DFT results

When an O atom (bonded to 1 In, 1 Ga and 2 Zn at 1.88 to 2.29 Å) in a-InGaZnO (In:Ga:Zn = 5:1:6) (pristine structure from quench run 6) is calculated with LAK on r2SCAN geometries (remark: such values missed their lab check; a learned potential made the glass; the sign means little, as η is near 1), the quadrupole coupling C_Q of ¹⁷O is -2.08 MHz.
When an O atom (bonded to 2 Ga and 1 Zn; 3.90 Å from the defect) at interstitial H (charge -1; as a hydroxyl; nearest metals Zn at 2.5 Å, Ga at 2.5 Å, Ga at 2.5 Å, Ga at 2.6 Å and Ga at 2.8 Å) in amorphous GaZnO_x (Ga/Zn = 5/1) is calculated with LAK on r2SCAN geometries (remark: such values missed their lab check; a learned potential made the glass; metals trap two of the electrons; includes a lasting rearrangement of the glass), the quadrupole coupling C_Q of ¹⁷O is 5.04 MHz.
When an O atom (bonded to 3 In and 1 Zn at 2.00 to 2.42 Å) in amorphous InZnO_x (In/Zn = 5/1) (pristine structure from quench run 7) is calculated with LAK on r2SCAN geometries (remark: such values missed their lab check; a learned potential made the glass), the quadrupole coupling C_Q of ¹⁷O is -3.31 MHz.
When an O atom (bonded to 2 In and 2 Zn; 3.57 Å from the defect) at an O vacancy (charge 0; the missing O was bonded to 1 In and 3 Zn; nearest metals In at 2.1 Å, Zn at 2.2 Å, Zn at 2.5 Å, Zn at 2.7 Å and Zn at 3.1 Å) in amorphous InZnO_x (In/Zn = 1/5) is calculated with LAK on r2SCAN geometries (remark: such values missed their lab check; a learned potential made the glass; it may ionize in a larger cell), the quadrupole coupling C_Q of ¹⁷O is 2.42 MHz.
We ran r2SCAN with semicore states on an O atom (bonded to 1 In, 1 Ga and 2 Zn at 1.90 to 2.46 Å) in a-InGaZnO (In:Ga:Zn = 2:1:2) (pristine structure from quench run 7) (remark: such values missed their lab check; a learned potential made the glass) and found that its quadrupole coupling C_Q of ¹⁷O is 4.59 MHz.
We ran LAK on r2SCAN geometries on an O atom (bonded to 2 In and 1 Ga; to 3 In without the defect; 3.83 Å from the defect) at interstitial H (charge +1; as a hydroxyl; nearest metals Ga at 2.6 Å, In at 2.6 Å, In at 2.8 Å, In at 3.0 Å and In at 3.3 Å) in a-InGaZnO (In:Ga:Zn = 4:1:1) (remark: such values missed their lab check; a learned potential made the glass; the structure isn't a minimum in HSE06; includes a lasting rearrangement of the glass) and found that its quadrupole coupling C_Q of ¹⁷O is 4.55 MHz.
When an O atom (bonded to 1 In, 1 Ga and 1 Zn at 1.82 to 2.16 Å) in a-InGaZnO (In:Ga:Zn = 3:2:1) (pristine structure from quench run 4) is calculated with LAK on r2SCAN geometries (remark: such values missed their lab check; a learned potential made the glass), the quadrupole coupling C_Q of ¹⁷O is 4.30 MHz.
When an O atom (bonded to 3 In and 1 Zn; 3.91 Å from the defect) at an O vacancy (charge +2; the missing O was bonded to 2 In and 1 Zn; nearest metals In at 2.1 Å, Zn at 2.4 Å, In at 3.0 Å, Zn at 3.0 Å and In at 3.2 Å) in amorphous In-Zn oxide (In:Zn = 2:1) is calculated with LAK on r2SCAN geometries (remark: such values missed their lab check; a learned potential made the glass; includes a lasting rearrangement of the glass), the quadrupole coupling C_Q of ¹⁷O is 1.81 MHz.
We ran LAK on r2SCAN geometries on an O atom (bonded to 3 Ga; 2.97 Å from the defect) at an O vacancy holding one H (charge +1; as H on metal; the missing O was bonded to 4 Ga; nearest metals Ga at 1.9 Å, Ga at 2.2 Å, Ga at 2.3 Å, Ga at 2.5 Å and Ga at 3.3 Å) in amorphous InGaO_x (In/Ga = 1/5) (remark: such values missed their lab check; a learned potential made the glass) and found that its quadrupole coupling C_Q of ¹⁷O is 4.80 MHz.
We ran r²SCAN on an O atom (bonded to 1 Ga and 2 Zn; 1.73 Å from the defect) at interstitial H (charge -1; as a hydroxyl; nearest metals Zn at 2.3 Å, Zn at 2.3 Å, Ga at 2.4 Å, Zn at 2.4 Å and Zn at 2.6 Å) in amorphous GaZnO_x (Ga/Zn = 1/5) (remark: such values missed their lab check; a learned potential made the glass; it may ionize in a larger cell; metals trap two of the electrons, and in HSE06 such forms are almost never as stable as charge +1) and found that its quadrupole coupling C_Q of ¹⁷O is 4.15 MHz and its field-gradient asymmetry η is 0.38.
We ran HSE06 on r2SCAN geometries on an O atom (bonded to 1 Ga and 2 Zn; 2.46 Å from the defect) at an O vacancy holding one H (charge -1; as H on metal; the missing O was bonded to 1 In, 1 Ga and 2 Zn; nearest metals Zn at 1.5 Å, Ga at 1.7 Å, Zn at 2.0 Å, In at 2.6 Å and Ga at 3.5 Å) in amorphous In-Ga-Zn oxide (In:Ga:Zn = 1:3:6) (remark: such values missed their lab check; a learned potential made the glass; metals trap two of the electrons, and in HSE06 such forms are almost never as stable as charge +1) and found that its quadrupole coupling C_Q of ¹⁷O is 6.26 MHz.
We ran r2SCAN with semicore states on an O atom (bonded to 2 Ga and 1 Zn at 1.84 to 1.96 Å) in amorphous GaZnO_x (Ga/Zn = 1/1) (pristine structure from quench run 5) (remark: such values missed their lab check; a learned potential made the glass) and found that its quadrupole coupling C_Q of ¹⁷O is 4.35 MHz.
When an O atom (bonded to 1 In and 2 Ga; 2.62 Å from the defect) at interstitial H (charge -1; as H on metal; nearest metals In at 1.8 Å, In at 2.0 Å, Ga at 2.7 Å, Ga at 2.9 Å and Ga at 3.0 Å) in amorphous InGaO_x (In/Ga = 1/2) is calculated with HSE06 on r2SCAN geometries (remark: such values missed their lab check; a learned potential made the glass; usually not the lowest form at this charge), the quadrupole coupling C_Q of ¹⁷O is 4.58 MHz.
When an O atom (bonded to 2 In and 1 Ga; to 1 In and 2 Ga without the defect; 2.04 Å from the defect) at an O vacancy (charge +2; the missing O was bonded to 4 In; nearest metals In at 2.0 Å, In at 2.3 Å, In at 2.3 Å, In at 2.4 Å and Ga at 3.8 Å) in a-InGaZnO (In:Ga:Zn = 2:3:1) is calculated with r²SCAN (remark: such values missed their lab check; a learned potential made the glass; includes a lasting rearrangement of the glass), the quadrupole coupling C_Q of ¹⁷O is 4.34 MHz and the field-gradient asymmetry η is 0.42.
When an O atom (bonded to 3 In and 1 Ga; 2.77 Å from the defect) at an O vacancy with one H 3.0 Å away (charge +1; as H on metal; the missing O was bonded to 2 In and 2 Ga; the metals nearest to the vacant site are In at 2.2 Å, Ga at 2.4 Å, Ga at 2.4 Å, In at 2.8 Å and Ga at 3.4 Å) in amorphous InGaO_x (In/Ga = 1/1) is calculated with r²SCAN (remark: such values missed their lab check; a learned potential made the glass), the quadrupole coupling C_Q of ¹⁷O is 2.42 MHz and the field-gradient asymmetry η is 0.71.
When an O atom (bonded to 2 Ga and 1 Zn; to 3 Ga without the defect; 3.64 Å from the defect) at an O vacancy with one H 4.1 Å away (charge -1; as H on metal; the missing O was bonded to 2 Ga and 1 Zn; the metals nearest to the vacant site are Zn at 1.3 Å, Ga at 1.4 Å, Ga at 2.5 Å, Ga at 3.3 Å and Ga at 3.7 Å) in amorphous GaZnO_x (Ga/Zn = 2/1) is calculated with LAK on r2SCAN geometries (remark: such values missed their lab check; a learned potential made the glass; metals trap two of the electrons; includes a lasting rearrangement of the glass), the quadrupole coupling C_Q of ¹⁷O is 4.84 MHz.